Simulation summary

Task: estimate the transition-state theory on r2SCAN+rVV10 (no better than guessing on published processes) result for the initial uptake of tricarbonyl(trimethylenemethane)ruthenium after the inhibitor benzenethiol (100 Pa; a layer with a one-molecule gap in each cell wherever it stays) on Ru(0001) (clean) vs. a-SiO₂ (4.1 OH nm⁻²) (partial pressure of the precursor: 10 Pa) (remark: this method missed its lab check on sticking probabilities; first steps on ideal surfaces, not a film's selectivity; one patch of a glass that a learned potential made; the reference surface relaxed to a lower form; the slab has a lower form; this approach missed its lab check on selectivity; uptake on Ru(0001) may be too high).
Answer: log10 of the uptake rate ratio of Ru(0001) to SiO₂ at 150 °C 7.6